{"formula": "one NH3 molecule on free-standing graphene with a six-atom hole (one ring)", "xc": "HSE06-D3(BJ) on r²SCAN+rVV10 geometries", "remark": "r2SCAN+rVV10 missed its lab check on the few such cases measured; one such state, which may not be the lowest", "energy relative to the free gas (dissociated and chemisorbed) [eV]": -8.27}
{"formula": "H2S/porous h-BN (one molecule, free-standing monolayer, one six-atom ring removed, one H on each of the 6 pore-edge atoms)", "xc": "RPBE-D3(0) on r²SCAN+rVV10 geometries", "remark": "r2SCAN+rVV10 missed its lab check on the few such cases measured; partly strain, at r2SCAN+rVV10's lattice constant", "energy at the top of the permeation barrier, measured from the gas-phase level [eV]": 1.76, "diffusion barrier through the sheet, starting from the physisorption site [eV]": 1.99}